Computed values

r²SCAN predicts that Mg segregated at the Σ9 (221)[1-10] symmetric tilt grain boundary in fcc Cu (energetically preferred site, 0.77 nm² of boundary area per solute atom) has a shortest Mg-Cu distance from the solute of 2.41 Å, a Bader charge of the Mg solute of 1.59 e and a Voronoi volume of the Mg solute of 13.8 Å³.